With r2SCAN meta-GGA, we obtain for ordered Mg<sub>0.75</sub>Hg<sub>0.25</sub> in P6<sub>3</sub>/mmc a unscreened plasma energy of free electrons of 4.63 eV, a least unscreened plasma energy over polarisations of 4.08 eV, a lowest plasmon of 9.83 eV, a plasmonic quality −ε1/ε2 at 633 nm of 0.46, a sunlight absorbed by an opaque piece of 31 % and a daylight through a 10 nm film of 10 %.

Calculations on YPd<sub>7</sub>Ga<sub>2</sub> in I4/mmm with r2SCAN meta-GGA yield a unscreened plasma energy of free electrons of 3.50 eV, a least unscreened plasma energy over polarisations of 3.23 eV, a plasmonic quality −ε1/ε2 at 633 nm of 0.04, a sunlight absorbed by an opaque piece of 42 %, a daylight through a 10 nm film of 20 % and a width of hyperbolic range of 0.00 eV.

Calculations on Ti<sub>2</sub>Pd<sub>2</sub>Pt<sub>5</sub> in C2/m with r2SCAN meta-GGA yield a unscreened plasma energy of free electrons of 3.69 eV, a least unscreened plasma energy over polarisations of 3.19 eV, a sunlight absorbed by an opaque piece of 37 %, a daylight through a 10 nm film of 11 %, a width of hyperbolic range of 0.00 eV and a mean interband ε2 from 800 to 2500 nm of 48.

With r2SCAN meta-GGA, we obtain for Y4Se7 in P-42m a unscreened plasma energy of free electrons of 4.02 eV, a least unscreened plasma energy over polarisations of 0.69 eV, a lowest plasmon of 1.70 eV, a width of clear window above plasmon of 0.44 eV, a sunlight absorbed by an opaque piece of 60 % and a daylight through a 10 nm film of 82 %.